Calculated properties

Ti2SSeTe2 (P3m1), -3.6% biaxial strain in the (0001) plane by hybrid DFT (HSE06) → D(E) averaged from about 0.2 eV below to about 0.2 eV above EF 0.323 states/eV per atom
S2Si3TeY6 (C2/m) by DFT (PBEsol) → longitudinal acoustic velocity (polycrystalline average) 5.408 km/s, isotropic aggregate VS 3.087 km/s, Debye characteristic temperature from elastic data 356.9 K
AlCGaY2 (P4/mmm) by PET-OMat-S (machine-learned potential) → B0 88 GPa
Cl6NaRb2Tl (R-3) by DFT (r2SCAN) → effective mass of electrons 0.61 mₑ
AuLiO4Sr2 (P4/mmm) by SG4 → B0 95 GPa
Pb4SSe2Te (R3m) by optB88-vdW (remark: doubtful) → effective mass of electrons 0.13 mₑ
TlSnSe3 (P-31m) by r²SCAN+D3(BJ) → D(E) averaged from about 0.2 eV below to about 0.2 eV above EF 0.080 states/eV per atom
Se4TiZr (P2/m) by r²SCAN+D3(BJ) (remark: doubtful: so small a gap may close between the k-points) → computed band gap 0.04 eV
SrMg4Sc (F-43m), +0.8% uniaxial strain along [110] by DFT (PBEsol) → D(E) averaged from about 0.2 eV below to about 0.2 eV above EF 0.879 states/eV per atom, total energy per atom referenced to zero strain 0.317 meV/atom, stress along the uniaxial loading direction (positive for tension) 0.441 GPa
half-Heusler PtSnZr, +3% uniaxial strain along [001], other dimensions held by DSH → computed smallest direct gap 1.674 eV
Au3InSc4 (R-3m), at 3 GPa by HISS (remark: without LO-TO splitting) → ω_max(Γ) 239 cm-1
HfAuGa (F-43m), +2% biaxial strain in the (001) plane by TM → V/N 20.0 A^3/atom